Calculations on InCd2AgSe4 [I-42m, #121] with HSE yield a Nv*K* for holes (HSE06) of 0.9, a mh* in the lightest direction (HSE06) of 0.56 m0, a HSE06 hole effective mass along the heaviest direction of 0.82 m0, a minimum vertical separation between the two highest valence bands near the VBM (HSE06) of 0.01 eV, an assured hole Fermi surface complexity factor (HSE06) of 0.9 and an assured HSE06 hole DOS effective mass of 0.68 m0. With GGA-PBEsol, we obtain for TaHfN2 [Pbcm, #57] an incompressibility of 317 GPa. Calculations on Mo4Pr2O15 [P-1, #2] with HSE (remark: 4f moments left out) yield a net spin moment of 0.00 μ_B/atom. With r²SCAN, we obtain for orthorhombic Sb2Se3 [Pnma, #62] a shear modulus μ of 10 GPa and a modulus of elasticity of 26 GPa. With r²SCAN, we obtain for HgCa2N [P6_3/mmc, #194] a volume of 22.1 A^3/atom. Calculations on the (2-1-13) facet of GaFe8 [R-3, #148] with r²SCAN yield a specific surface energy of 2.34 J/m2. With HSE, we obtain for CaPbAl4O8 [Imm2] a calculated minimum direct energy gap of 5.25 eV. With r²SCAN, we obtain for Ti4MgN5 [I4/m, #87] a volume of 9.5 A^3/atom. Calculations on the (311) facet of Au3Ag2Ba [Cmcm, #63] with r²SCAN yield a WF of 3.70 eV. Calculations on PbCu2Y2 [Cmmm, #65] with RPBE yield an E_ads(H) from RPBE of -0.53 eV. Calculations on Pt4Ag5 [I4/mmm] with r²SCAN yield a ΔEf of 0.00 eV atom⁻¹. With r²SCAN, we obtain for Ti4NH [P-3m1, #164] a density of 4.70 g/cm3, an energy relative to the most stable decomposition products of 81 meV/atom, an atomization energy per atom of 5.10 eV atom⁻¹ and a DOS at EF of 0.96 per eV per atom.